Crystal; Symmetry; Method; Result
Cs₃Co₄O₈ (cesium cobalt oxide); Cm, monoclinic; r2SCAN+U; "largest atomic moment 2.89 μB; magnetisation 0.04 T; lead of parallel spins over the best other order -262 meV per magnetic atom"
PbAlB2O5F; Cm; DFT-r2SCAN; formation energy -2.63 eV per atom
Li2MnS3; C2/m; DFT-r2SCAN; formation energy -1.15 eV per atom
YScO3; Pnma; r2SCANh; volume 12.2 Å³ per atom